{"formula": "HF-modified hydroxylated α-cristobalite SiO2(101), starting from 4.9 single silanols per nm² and adsorbing 3.7 HF per nm²", "case": "reaction HF(g) → HF(surface, split or whole), 1.63 nm^2 surface supercell", "xc": "RPBE//r2SCAN+rVV10", "remark": "not checked against measurements", "integral reaction energy at this coverage, averaged from zero coverage [eV]": -0.65, "mean energy of reaction for raising the coverage from 2.5 per nm² to this value [eV]": -0.38}
{"formula": "wurtzite ZnO doped with 4.17% Be on the cation sites", "case": "unstressed single-domain crystal, disorder represented by a single Zn46Be2O48 quasirandom cell", "xc": "DFT-r2SCAN", "remark": "the same calculation in r2SCAN+rVV10 missed its lab check", "d33 [pm/V]": 10.8, "d31 [pm/V]": -5.4, "d15 [pm/V]": -12.2, "substrate-clamped piezoelectric response d33,f along c [pm/V]": 5.43}
{"formula": "gas-phase dissociative electron attachment e⁻ + Ru(EtCp)Me(CO)2 → Ru(EtCp)Me(CO)⁻ + CO", "xc": "B2GP-PLYP-D3(BJ)//ωB97X-D3(BJ)", "remark": "not checked against measurements", "minimum energy thermochemically required for the reaction at 0 K [eV]": 0.95}
{"formula": "amorphous Si3N4 with 4.3 NH2 and 4.3 NH per nm²", "case": "tricarbonyl(trimethylenemethane)ruthenium adsorbed on a full inhibitor layer of 1,2,4-triazole (bound by triazole + NH2* → C2H2N3* + NH3; 3.4 per nm²), less one molecule per cell,, 1.16 nm² cell", "xc": "ωB97M-V//r2SCAN+rVV10", "remark": "not checked against measurements; one patch of a glass that a learned potential made; the slab has a lower form", "molecular adsorption energy (negative if bound) [eV]": -0.86}
{"formula": "gas-phase dissociation GeH3(SiMe3) → GeH2(SiMe3) + H", "xc": "B2GP-PLYP-D3(BJ)//ωB97X-D3(BJ)", "remark": "not checked against measurements", "BDE at 0 K [eV]": 3.37}
{"formula": "clean (110) facet of Mo", "case": "reaction Si(nPr)(OMe)3 → SiC5H13O2* + CH2O* + H* (in which further bonds part too; Si(nPr)(OMe)3 = trimethoxy(propyl)silane), 10 Pa gas pressure, 1.12 nm² cell", "xc": "transition-state theory on optB88-vdW//r2SCAN+rVV10", "remark": "r2SCAN+rVV10 missed its lab check on sticking probabilities; other bonds change too; with estimated vibrations", "log10 kr (reverse reaction, kr in s⁻¹) at 250 °C": -3.2}
{"formula": "Cu", "sg": "Fm-3m, No. 225", "case": "B_i–F_Cu defect pair, 108-site cell, 3.49 Å separation, no common host neighbours, B with 6 Cu neighbours", "xc": "DFT-r2SCAN", "remark": "not checked against measurements; the lone B has another site of nearly the same energy; the interaction reaches far, so further shells and periodic images may matter", "binding energy of the complex (positive if association is favoured) [eV]": 0.159}
{"formula": "clean TiN(100) surface", "case": "RuO4 adsorbed on a full inhibitor layer of 1,3-dimethylimidazol-2-ylidene (bound by IMe → C5H7N2* + ½ H2; 3.4 per nm²), less one molecule per cell,, 10 Pa gas pressure, 1.78 nm² cell", "xc": "transition-state theory on rev-vdW-DF2//r2SCAN+rVV10", "remark": "not checked against measurements; its electronic state is in doubt; with estimated vibrations", "log10 of the equilibrium site occupancy (fraction of sites) by the intact molecule at 250 °C, neglecting reactions": 0.0}
{"formula": "amorphous oxide with a metal composition of In:Ga:Zn = 2:1:1", "case": "Zn atom (neighbours O at 1.87, 1.93 and 1.96 Å; nearest metal Zn at 3.13 Å; 2.93 Å from the defect) at interstitial H (charge +1; as a hydroxyl; nearest metals Zn at 2.3 Å, Ga at 2.4 Å, Zn at 2.9 Å, Zn at 3.0 Å and In at 3.0 Å)", "xc": "r2SCAN ΔSCF", "remark": "not checked against measurements; a learned potential made the glass; the structure isn't a minimum in HSE06; without the cell's charged background, about 0.2 eV higher per unit of positive charge", "Zn 2p chemical shift in binding energy, referenced to the average of all Zn sites in the defect-free film [eV]": 0.67}
{"formula": "Cu3Pt", "sg": "Pm-3m", "case": "antiphase boundary on (111), with a shift of 1/2[1-10]", "xc": "RPBE on r2SCAN geometries", "remark": "the same calculation in r2SCAN missed its lab check", "fault energy per unit area [mJ/m²]": 48.4}
{"formula": "the aqueous cleavage of the Si-Si bond of SiH2(OH)-Si(SiH3)2GeH3 (a cluster model of SiGe) by F⁻", "case": "3 further explicit waters, etchant at 1 mol/L, associative path", "xc": "LC-ωPBE-D3(BJ)/SMD//B3LYP-D4", "remark": "this method missed its lab check; in ωB97M-V/SMD it lies below a neighboring minimum, so is no barrier from that side; the vibrations don't confirm a saddle", "relative Gibbs energy of TS2 (Si-Si cleavage, 25 °C, separated reactants = 0) [kJ/mol]": 46.8}
{"formula": "bilayer of α-In2Se3 (fourfold side up) on α-In2Se3 (fourfold side down) midway between AbBcA BaCcB and AbBcA CbAaC stacking", "case": "anion sites in capitals, lowest plane first, at a biaxial strain of -4%", "xc": "HSE06-D3(BJ) on r2SCAN+rVV10 geometries", "remark": "not checked against measurements; a layer's own planes slip at some shifts, so it may keep its form only by symmetry; sensitive to the layer spacing, which this method didn't relax", "energy referenced to the AbBcA BaCcB stacking order [meV per unit cell]": 26.18}
{"formula": "wurtzite-structure AlN containing 16.7 at.% magnesium and 16.7 at.% silicon relative to total cations", "case": "(0001) growth plane, +1% biaxial strain, disorder represented by a single quasi-random Al32Mg8Si8N48 supercell", "xc": "r2SCAN+rVV10", "remark": "not checked against measurements", "static relative permittivity εr normal to c at constant strain": 8.29, "ε∥(0) for E ∥ c at fixed strain": 9.55}
{"formula": "reaction Si2* → 2 Si* on Si-terminated Mo3Si(110)", "xc": "optB88-vdW//rev-vdW-DF2", "remark": "the same calculation in rev-vdW-DF2 missed its lab check", "forward barrier Ea,fwd, referenced to the adsorbed reactant [eV]": 0.37}
{"formula": "reaction HCl + Y(OH)2(OY(OH)2(H2O))(H2O) → YCl(OH)2(H2O) + Y(OH)3(H2O) in water", "case": "in pure water, 1 M undissociated molecules, continuum solvation only", "xc": "r2SCAN-D4/SMD//B3LYP-D4", "remark": "checked against only a few measurements", "reaction free energy at 25 °C [kJ/mol]": -39.5}
{"formula": "gaseous AlMe(nPr)⁻", "case": "singlet, anion of: methyl(propyl)aluminium", "xc": "ωB97X-D3(BJ)", "Hirshfeld charge q(Al) [e]": -0.19, "total Hirshfeld charge of the methyl group [e]": -0.39, "Hirshfeld charge on the propyl ligand [e]": -0.43}